Calculated properties

unmodified β-Ga2O3(010) surface, top Ga atom (originally bonded to 3 O) carrying 2 CF3COO (the surface has 2 H on its O atoms), A = 1.37 nm² per surface cell | r2SCAN+rVV10 (remark: a state may be metastable; the surface is metastable, as it has a lower form) | Bader charge on Ga 1.97 e | total net charge on the ligands (Bader) -1.42 e | outward displacement of the Ga atom 0.28 Å | shortest gallium–surface bond length 1.78 Å | residual coordination number of the Ga atom to the surface 2